Simulation summary

Q: What does DFT (PBEsol) give for TaSi (Pm-3m)?
A: The formation energy is -0.15 eV/atom.

Q: What does DFT-LDA give for AlBPSb (P3m1)?
A: The formation energy is -0.09 eV/atom.

Q: What does r2SCAN meta-GGA give for NbWMo2 (Fm-3m)?
A: The formation energy is -0.11 eV/atom.

Task: estimate the r2SCAN meta-GGA result for Mo2CGe (P-6m2).
Answer: formation energy 0.00 eV/atom

Q: What does DFT-LDA give for strontium nitride hydride (Sr2NH) (R-3m)?
A: The formation energy is -0.87 eV/atom.

Task: estimate the PET-OMat-S+D3(BJ) (machine-learned potential) result for ScGaN2 (P3m1).
Answer: formation energy -1.14 eV/atom

Task: estimate the r2SCAN meta-GGA result for TaRhCo2 (P4/mmm).
Answer: formation energy -0.24 eV/atom

Q: What does DFT (PBE) give for TiNbAl2 (I-4m2)?
A: The formation energy is -0.34 eV/atom.